| Compound | Symmetry | Method | Result |
|---|---|---|---|
| LiYPtSi | F-43m | AM05 | lowest optical-branch frequency at the BZ center (negative for an imaginary mode) 152.2 cm^-1 |
| Ta2AgPdAl2 | C2/m | SevenNet-l3i5 (machine-learned potential) | formation energy per atom -0.25 eV/atom |
| PtAl4Si | P4/mmm, tetragonal | SCAN+rVV10 | calculated bandgap 0.00 eV |
| Al3NbO7 | Cmcm | DFT (r2SCAN) | average volume per atom 12.4 Å³/atom |